Calculated properties

RPBE on rescaled rev-vdW-DF2 geometries run on single Br-for-Ta substitution 4.0 Å under the terminating Al plane of Al3Ta(110), relaxed Br position: off-site (remark: the same calculation in rev-vdW-DF2 missed its lab check on pure metals) finished: formation energy of substitutional Br on the Ta site relative to HBr(g) − 1/2 H2(g) and Ta(s) = 3.74 eV
r2SCAN+rVV10 run on SiH4 on α-cristobalite SiO2 (101) with 4.9 NH2 per square nanometre, molecularly adsorbed at 0.61 per nm² (remark: not checked against measurements; the surface is metastable, as it has a lower form) finished: binding energy to the surface (negative if bound) = -0.23 eV
r2SCAN+rVV10 run on bare Mo(110) surface, reaction Mo(CO)6 → Mo(CO)5* + CO* (dissociative adsorption), A = 1.12 nm² per surface cell finished: change in zero-point energy from the separated reactants to the product = -0.10 eV
r2SCAN-D4//ωB97X-D3(BJ) run on ligand redistribution MoCl4(g) + Si2H6(g) → MoHCl3(g) + SiH3SiH2Cl(g) (remark: not checked against measurements) finished: activation enthalpy at 298 K relative to the separated reactants on the triplet surface = 87.7 kJ mol⁻¹
RPBE on r2SCAN geometries run on Cu on W's site in amorphous W64B20N16, mean over sites (remark: not checked against measurements; a learned potential made the glass; only 2 sites gave a value; sites were chosen for an easy hop of the host's atom) finished: energy gained on bringing a W vacancy from far away to a neighbouring site = 0.17 eV, energy barrier for hopping into an adjacent W vacancy = 0.31 eV, ΔE_a vs W self-diffusion, vacancy hop (barrier difference − binding) = -0.53 eV
optB88-vdW//rev-vdW-DF2 run on SiH4* + Br* -> SiH3* + HBr* step on the Si-terminated TaSi2(10-12) slab (remark: the same calculation in rev-vdW-DF2 missed its lab check; only an estimate, as no saddle converged) finished: reaction barrier referenced to the separately adsorbed reactants = 1.57 eV
DFT (r2SCAN) run on single N-for-O substitution in an amorphous oxide with cation composition In:Ga:Zn = 3:1:1, Fermi level at the conduction band edge, reference states ½N2 and ½O2, oxygen site with original nearest neighbors Zn (1.92 Å) and In (2.06, 2.08 Å) (remark: a learned potential made the glass; not checked against measurements, and a related check on crystals missed; a single hole may be bound too weakly; one site in one model) finished: ΔE_f (charge 0) = 4.49 eV
DFT (r2SCAN) run on a-InGaZnO4 at a low density of 5.24 g/cm³, O atom (bonded to 2 Ga and 2 Zn; to 2 Ga and 1 Zn without the defect; 2.90 Å from the defect) at an O vacancy (charge +2; the missing O was bonded to 1 In, 1 Ga and 1 Zn; nearest metals In at 1.8 Å, Zn at 2.1 Å, Ga at 2.5 Å, Zn at 2.8 Å and Zn at 3.1 Å) (remark: such values missed their lab check; a learned potential made the glass; includes a lasting rearrangement of the glass) finished: nuclear quadrupole coupling constant C_Q of ¹⁷O = -2.78 MHz, EFG asymmetry parameter η = 0.38
r2SCAN+rVV10 run on rutile TiO2 with 1 Zr for Ti in 8 formula units, (110) film clamped to the lattice of RuO2, space group P1 (remark: not checked against measurements; functionals give different space groups; for one orientation of the dopants) finished: ECoN(Zr) = 5.7, greatest distance of any Zr atom from its ideal site = 0.21 Å, greatest distance of any O atom from its ideal site = 0.18 Å
rev-vdW-DF2 run on Al(CH3CH(CH2)CH3)2 adsorbed on Al/Ir-terminated IrAl(110) finished: d(Al_ads–Ir_surf), shortest = 2.45 Å, d_Al–C of the adsorbed species = 2.00 Å, max. C-C bond length (adsorbate) = 1.53 Å, d_C–H of the adsorbed species = 1.16 Å
HSE06-D3//r2SCAN+rVV10 run on B2H6 on clean monoclinic HfO2(-111), molecularly adsorbed at 0.76 per nm² (remark: not checked against measurements; at best metastable, as a reacted form is lower in r2SCAN+rVV10) finished: binding energy to the surface (negative if bound) = -0.65 eV
DFT (LDA) run on polar Pca2₁ ZrO2 containing Ba on 6.25% of cation sites together with compensating O-site vacancies on 3.12% of O sites, σ = 0, Zr30Ba2O62 SQS (one configuration), homogeneous P reversal through Pbcm, O anions traversing the metal planes (remark: not checked against measurements) finished: ferroelectric switching barrier = 113.9 meV per formula unit, energy of the switched state relative to the initial state, with the dopant sites unchanged = 0.1 meV per formula unit, spontaneous polarization P_s (half the switched charge along c) = 59.9 μC cm⁻²
DFT (LDA) run on polar Pca2₁ Hf0.5Zr0.5O2 containing Al on 6.25% of cation sites together with compensating O-site vacancies on 1.56% of O sites, (001) epitaxial film, +2% biaxial strain, alloy modeled by one Hf15Zr15Al2O63 SQS (remark: not checked against measurements) finished: mean static dielectric constant at fixed strain = 26.6, κ along the surface normal of the film (static, fixed strain) = 29.3, average high-frequency dielectric constant ε_∞ = 5.20, static relative permittivity ε_r along the long axis a at constant strain = 21.3, clamped static relative permittivity along b = 29.2, low-frequency dielectric constant along [001], the polar axis, at constant strain = 29.3
r2SCAN + dilute-defect thermodynamics run on Al2Ca (Fd-3m), Ca on Al's site (remark: not checked against measurements) finished: effective energy of formation of the defect at low temperature, stoichiometric crystal = 2.06 eV
scalar-relativistic CCSD(T) run on free pair of neutral aluminum and barium atoms, ΔE = E_pair − ΣE_atom, lowest electronic state identified (remark: not checked against measurements) finished: pair interaction energy at an interatomic distance of 0.25 Å = 7662.4 eV, pair interaction energy at an interatomic distance of 0.3 Å = 5108.2 eV, pair interaction energy at an interatomic distance of 0.4 Å = 2465.6 eV, pair interaction energy at an interatomic distance of 0.5 Å = 1334.3 eV, pair interaction energy at an interatomic distance of 0.6 Å = 795.9 eV, pair interaction energy at an interatomic distance of 0.7 Å = 485.4 eV
HISS run on Si dangling bond (backed by two Si and one O) with added F near the interface of HfO2/SiO2 on Si(001) (model 2), 0.6 Å above the lower Si(001)/SiO2 interface, in the Si, interface 4 (remark: one site in one model; the site was built around H, so may be tight; a lower structure may be missing; not checked against measurements) finished: passivation energy E_pass vs. molecular F2 (E_F = E_v + E_g/2 of Si, exothermic if negative) = -5.66 eV, reaction energy for passivation by HF with release of 1/2 H2 (E_F at Si mid-gap, negative = exothermic) = -2.62 eV